{"compound": "α-cristobalite SiO2(101) with 4.9 Q3 silanols (single Si-OH) per nm²", "system": "reaction O-MoCl4* + H2O → O-MoCl3(OH)* + HCl (co-reactant's ligand exchange; following O-H* + MoCl5 → O-MoCl4* + HCl; the grafted Mo is bonded to one O of the surface), 1.63 nm² cell", "method": "rev-vdW-DF2//r2SCAN+rVV10", "remark": "not checked against measurements", "adsorption energy before reaction (negative if bound) [eV]": -0.98, "reaction energy (from the separated reactants to the separated products) [eV]": 0.20, "reaction energy (from the separated reactants to the separated products, at the best site found) [eV]": 0.03, "reaction energy (from the separated reactants to the adsorbed products, before desorption) [eV]": -0.26, "desorption energy of the gaseous product [eV]": 0.46}
{"compound": "(2×1) Si(100) with H on every dimer atom, one each", "system": "etch step H2O2(g) → H2O (near the surface, with no covalent bond to it) + O (on the site's own Si and its neighbour Ge), with the surface's Si-Ge (the named bond) parted (the first reaction of H2O2 near the Si-Ge dimer bond of (*Ge)2(*GeH)SiH; Ge in place of three of the site's Si neighbours), 1.18 nm² cell", "method": "r2SCAN+rVV10", "remark": "not checked against measurements", "adsorption energy before reaction (negative if bound) [eV]": -0.25, "reaction energy (from the separated reactants to the product) [eV]": -4.73}
{"compound": "otherwise hydrogen-terminated Ge(001) 2x1 surface", "system": "reaction SiH3Cl(g) → SiH3* + Cl* (dissociative adsorption) at the two atoms of one dimer (bare Ge and bare Ge), 2.56 nm² cell", "method": "r2SCAN+rVV10", "remark": "not checked against measurements", "adsorption energy before reaction (negative if bound) [eV]": -0.39, "reaction energy (from the separated reactants to the product) [eV]": -1.62}
{"compound": "clean silicon (001) surface with a 2×1 reconstruction", "system": "reaction SiH3Cl(g) → SiH2Cl* + H* (dissociative adsorption; SiH2Cl goes to the Ge atom and H to the Si atom) at neighbouring atoms of two dimers in one row (bare Si and bare Ge), 2.36 nm² cell", "method": "HSE06-D3(BJ)//r2SCAN+rVV10", "remark": "not checked against measurements", "adsorption energy before reaction (negative if bound) [eV]": -0.61}